As4 Sn3 (No. 215) by revTPSS -> V/N 27.5 A^3/atom